Computed values

Q: What does r²SCAN give for CaAg10Al2 [Fmmm]?
A: The crystal density is 8.15 g/cm3, the ΔE vs. competing phases is 21 meV atom⁻¹, the cohesive energy E_c is 3.03 eV atom⁻¹ and the density of states at the Fermi energy is 0.28 per eV per atom.

Task: estimate the r²SCAN result for MgCd3S4 (magnesium cadmium sulfide) [P-4m2].
Answer: r2SCAN electronic dielectric constant 4.97

Task: estimate the r2SCANh result for HfTi2N4 (hafnium titanium nitride) [Cmcm].
Answer: formation energy -1.8 eV atom⁻¹

Task: estimate the r²SCAN result for PdB2O4 [I-42d].
Answer: shear modulus of elasticity 119 GPa and E-modulus 299 GPa